| Crystal | Symmetry | Method | Result |
|---|---|---|---|
| Sc3Rh2 | P4/mmm | r²SCAN | spectral width of the hyperbolic regime 0.00 eV; ⟨ε_2^inter⟩ (800–2500 nm) 39 |
| tetragonal In2CuBaGe | I4mm | r²SCAN | incompressibility 55 GPa |
| monoclinic TiNiBi2O6 | P2_1/c | r2SCAN+U | net spin moment 0.0 Bohr magnetons per atom |
| SrYCuTe3 | P21/m | r2SCAN+rVV10 | tellurium 5p band centre (filled states only, valence band top at zero) -2.74 eV |